First-principles data

With DFT (r2SCAN), we obtain for As2Pd3Ru [Ibam] a volume per atom of 16 Å³/atom.